DFT results

We ran PBEsol on r²SCAN geometries on Ir migration by the interstitial mechanism in Ti (space group P63/mmc) (remark: not checked against measurements; activation energies built on it missed their lab check) and found that its migration barrier (in all three dimensions) is 0.32 eV. When As migration by the interstitial mechanism in ZrSiO4 (space group I41/amd) (path: the lowest for long-range travel along one line, charge +3) is calculated with PBEsol (remark: not checked against measurements), the migration barrier is 1.03 eV. We ran r2SCAN on a single Si adatom on C11b MoSi2(103) with mixed Mo/Si termination (unreconstructed surface) (remark: this method missed its lab check on pure metals' adatoms; may include the magnetism of the slab's underside; this ideal face wouldn't be stable in equilibrium) and found that its migration barrier (along [010]) is 0.57 eV, its migration barrier counted from the lowest metastable state on its path (along [010]) is 0.31 eV and its migration barrier (across [010]) is 1.04 eV. We ran r2SCAN on nickel diffusion via vacancies in cubic AlOs (space group No. 221) (substituting for Os, as a complex with a vacant Os site) (remark: not checked against measurements; an upper bound; activation energies built on it missed their lab check) and found that its migration barrier (in all three dimensions) is 3.03 eV and its top of the highest hop in which the guest moves (above the lowest guest-vacancy pair) is 2.30 eV. We ran RPBE on r²SCAN geometries on lanthanum diffusion via vacancies in cubic Ag (metallic silver) (space group No. 225) (substituting for Ag, as a complex with a vacant Ag site) (remark: not checked against measurements) and found that its migration barrier (in all three dimensions) is 0.45 eV, its top of the highest hop in which the guest moves (above the lowest guest-vacancy pair) is 0.12 eV and its solute-vacancy binding energy (positive if they attract) is 0.28 eV. When interstitial tantalum (Ta(i)) diffusion in orthorhombic IrSi (iridium monosilicide) (space group No. 62) (short axis b, intermediate axis a, long axis c) is calculated with RPBE on r²SCAN geometries (remark: not checked against measurements), the migration barrier (along [010]) is 1.52 eV, the migration barrier (within the (100) plane) is 1.81 eV, the migration barrier (in all three dimensions) is 1.95 eV, the solution energy at the highest saddle (against bulk Ta) is 3.41 eV, the energy of the true interstitial above the lowest form, where it takes a host atom's site is 1.05 eV and the migration barrier as a true interstitial, never resting on a host atom's site is 0.90 eV. When antimony diffusion via vacancies in orthorhombic NiSi (nickel monosilicide) (space group No. 62) (Si-substitutional, in a pair with V_Si, axes chosen so that c > a > b) is calculated with RPBE on r²SCAN geometries (remark: not checked against measurements; an upper bound; activation energies built on it missed their lab check), the migration barrier (along [010]) is 1.39 eV, the upper bound on the migration barrier (in all three dimensions) is 1.74 eV and the top of the highest hop in which the guest moves (above the lowest guest-vacancy pair) is 0.72 eV. We ran optB86b-vdW on r²SCAN geometries on vanadium diffusion via vacancies in tetragonal CuAl2 (copper dialuminide) (space group No. 140) (substituting for Al, as a complex with a vacant Al site) (remark: not checked against measurements; an upper bound; activation energies built on it missed their lab check) and found that its migration barrier (within the (110) plane) is 1.17 eV, its upper bound on the migration barrier (in all three dimensions) is 2.15 eV and its top of the highest hop in which the guest moves (above the lowest guest-vacancy pair) is 1.15 eV. We ran optB86b-vdW on r²SCAN geometries on zinc diffusion via vacancies in hexagonal Pd2Si (dipalladium silicide) (space group No. 189) (substituting for Pd, as a complex with a vacant Pd site) (remark: not checked against measurements; activation energies built on it missed their lab check) and found that its migration barrier (within the (001) plane) is 1.17 eV, its upper bound on the migration barrier (in all three dimensions) is 1.36 eV and its top of the highest hop in which the guest moves (above the lowest guest-vacancy pair) is 0.34 eV. When interstitial niobium (Nb(i)) diffusion in hexagonal Ti3SiC2 (titanium carbosilicide) (space group No. 194) is calculated with RPBE on r²SCAN geometries (remark: not checked against measurements; a lower, disordered structure isn't counted), the migration barrier (within the (001) plane) is 0.32 eV, the solution energy at the highest saddle (against bulk Nb) is 2.79 eV, the energy of the true interstitial above the lowest form, where it takes a host atom's site is 0.04 eV and the migration barrier as a true interstitial, never resting on a host atom's site is 0.88 eV. When the Si vacancy on Si-terminated C49 TiSi2(021) (top atoms shifted to the lowest form found in the cut's own cell) is calculated with PBEsol (remark: the same calculation in r2SCAN missed its lab check on pure metals' adatoms; its lowest form is 2 × Si vacancy plus Si adatom; may depend on the cell's size; uses lower magnetic states in which it wasn't relaxed), the migration barrier (along [100]) is 0.39 eV, the activation energy of diffusion, formation plus migration (along [100], stoichiometric crystal at 300 °C) is 0.57 eV and the migration barrier counted from the lowest metastable state on its path (along [100]) is 0.25 eV. When antimony diffusion via vacancies in tetragonal Al3Ru2 (space group No. 139) (substituting for Al, as a complex with a vacant Al site) is calculated with r2SCAN (remark: not checked against measurements; an upper bound; activation energies built on it missed their lab check), the migration barrier (within the (001) plane) is 1.77 eV, the upper bound on the migration barrier (in all three dimensions) is 4.11 eV and the top of the highest hop in which the guest moves (above the lowest guest-vacancy pair) is 1.49 eV. We ran r2SCAN on interstitial titanium (Ti(i)) diffusion in tetragonal Nb4N3 (space group No. 139) (remark: not checked against measurements) and found that its migration barrier (within the (001) plane) is 1.92 eV, its migration barrier (in all three dimensions) is 3.07 eV and its solution energy at the highest saddle (against bulk Ti) is 7.54 eV. When diffusion of the pair of substitutional Cu and a vacancy on Co sites in bulk fluorite CoSi2 is calculated with RPBE (remark: not checked against measurements), the migration barrier is 2.48 eV. We ran PBEsol on interstitial vanadium diffusion in fluorite calcium difluoride (path: the lowest for long-range travel, charge +2) (remark: depends on the cell's size; not checked against measurements) and found that its migration barrier is 2.34 eV and its migration volume (positive if pressure raises the barrier) is 12.8 Å³. We ran r2SCAN on osmium diffusion via vacancies in cubic TiN (titanium(III) nitride) (space group No. 225) (substituting for Ti, as a complex with a vacant Ti site) (remark: not checked against measurements; activation energies built on it missed their lab check) and found that its migration barrier (in all three dimensions) is 3.61 eV and its top of the highest hop in which the guest moves (above the lowest guest-vacancy pair) is 3.44 eV.